First-principles data

At the r²SCAN level, SrAg$_2$AuGa$_4$ [No. 139] (+3.6% uniaxial strain along [001], other dimensions held) shows an average nearest-neighbor distance of 2.767 Å, a shortest Sr nearest-neighbour distance of 3.418 Å and a longest Sr–neighbour distance in the first coordination sphere of 3.672 Å. According to r²SCAN, Nb$_{15}$In [No. 221] (+1.5% shear strain between [001] and [110]) has an average nearest-neighbor distance of 2.823 Å, a shortest In nearest-neighbour distance of 2.934 Å and a longest In–neighbour distance in the first coordination sphere of 3.314 Å. At the r²SCAN level, Al4PAs3 [Amm2] (on the lattice of Ga4PAs3) shows an average nearest-neighbor distance of 2.412 Å and a ⟨d$_{NN}$⟩ (Al site, 4-fold coordination) of 2.431 Å. According to r²SCAN, Hf$_2$AlC [No. 194] (on the lattice of Ta2AlC) has an average nearest-neighbor distance of 2.345 Å and a ⟨d$_{NN}$⟩ (Hf site, 3-fold coordination) of 2.180 Å. At the HSE06 level, BaLaNO [No. 160] (-2.4% biaxial strain in the (0001) plane, other dimensions held) shows an average nearest-neighbor distance of 2.569 Å, a shortest La nearest-neighbour distance of 2.462 Å and a longest La–neighbour distance in the first coordination sphere of 2.637 Å. At the HSE06 level, Al$_4$BAs$_5$ [No. 119] (on the lattice of Al4BP5) shows an average nearest-neighbor distance of 2.273 Å and a ⟨d$_{NN}$⟩ (As site, 4-fold coordination) of 2.296 Å. According to r²SCAN, Sc$_3$In$_3$Sb$_2$Se$_4$ [No. 2] (on the lattice of Sc3In3Sb2Te4) has an average nearest-neighbor distance of 2.803 Å and a ⟨d$_{NN}$⟩ (Se site, 6-fold coordination) of 3.098 Å. According to r²SCAN, MgZnPbTiO$_6$ [No. 146] (on the lattice of MgZnPbMnO6) has an average nearest-neighbor distance of 1.954 Å and a ⟨d$_{NN}$⟩ (Ti site, 6-fold coordination) of 1.979 Å. At the PBEsol level, thallium manganese fluoride [No. 221] (+2% uniaxial strain along [001], other dimensions held) shows an average nearest-neighbor distance of 2.286 Å, a shortest Tl nearest-neighbour distance of 2.975 Å and a longest Tl–neighbour distance in the first coordination sphere of 3.004 Å. At the r²SCAN level, NbPd$_2$ [No. 71] (+2.4% biaxial strain in the (001) plane, other dimensions held) shows an average nearest-neighbor distance of 2.803 Å, a shortest Nb nearest-neighbour distance of 2.803 Å and a longest Nb–neighbour distance in the first coordination sphere of 2.899 Å. According to PBEsol, Hg6S3SeTe2 [Cm] (on the lattice of Cd6S3SeTe2) has an average nearest-neighbor distance of 2.576 Å and a ⟨d$_{NN}$⟩ (Hg site, 4-fold coordination) of 2.653 Å. At the r2SCAN+D3(BJ) level, Sn$_3$S$_4$Te$_2$ [No. 156] (on the lattice of Zr3S4Te2) shows an average nearest-neighbor distance of 2.664 Å and a d$_{avg}$ (Sn site to first-shell neighbours) of 2.603 Å. At the PBEsol level, TiMnIr [No. 74] (on the lattice of ZrMnIr) shows an average nearest-neighbor distance of 2.626 Å and a ⟨d$_{NN}$⟩ (Ti site, 16-fold coordination) of 3.015 Å. At the r²SCAN level, Lu$_3$In$_5$ [No. 65] (on the lattice of Sc3In5) shows an average nearest-neighbor distance of 3.090 Å and a ⟨d$_{NN}$⟩ (Lu site, 12-fold coordination) of 3.177 Å. At the PBEsol level, Nb2MnTe4 [C2/m] (spins up-up-down) shows an average nearest-neighbor distance of 2.730 Å. According to PBEsol, LaCoAs2 [P4/nmm] (on the lattice of LaCoSb2) has an average nearest-neighbor distance of 2.805 Å and a d$_{avg}$ (As site to first-shell neighbours) of 2.928 Å. According to r²SCAN, Y$_8$Te$_3$ [No. 166] (on the lattice of Y8Se3) has an average nearest-neighbor distance of 3.146 Å and a ⟨d$_{NN}$⟩ (Te site, 6-fold coordination) of 2.991 Å. At the r²SCAN level, SrMgAg$_2$Au$_3$ [No. 5] (on the lattice of CaMgAg2Au3) shows an average nearest-neighbor distance of 2.798 Å and a ⟨d$_{NN}$⟩ (Sr site, 20-fold coordination) of 3.471 Å. According to PBEsol, MnFe$_2$Pt [No. 119] (on the lattice of MoFe2Pt) has an average nearest-neighbor distance of 2.609 Å and a ⟨d$_{NN}$⟩ (Mn site, 12-fold coordination) of 2.631 Å. At the r²SCAN level, PdSn [No. 62] (+1.6% uniaxial strain along [010], other dimensions held) shows an average nearest-neighbor distance of 2.677 Å, a shortest Sn nearest-neighbour distance of 2.677 Å and a longest Sn–neighbour distance in the first coordination sphere of 2.828 Å. According to PBEsol, Zr$_2$FeIr [No. 123] (spins up-up-down) has an average nearest-neighbor distance of 2.784 Å. According to r²SCAN, ZrTi$_3$O$_8$ [No. 6] (+2.4% uniaxial strain along [010], other dimensions held) has an average nearest-neighbor distance of 1.950 Å, a shortest Ti nearest-neighbour distance of 1.882 Å and a longest Ti–neighbour distance in the first coordination sphere of 2.065 Å. According to r²SCAN, NiTaNb$_2$W$_4$ [No. 12] (-3% biaxial strain in the (001) plane, other dimensions held) has an average nearest-neighbor distance of 2.673 Å, a shortest Ta nearest-neighbour distance of 2.673 Å and a longest Ta–neighbour distance in the first coordination sphere of 2.739 Å. According to r²SCAN, MnRuSi2 [P21] (on the lattice of MnFeSi2) has an average nearest-neighbor distance of 2.284 Å and a ⟨d$_{NN}$⟩ (Ru site, 13-fold coordination) of 2.582 Å.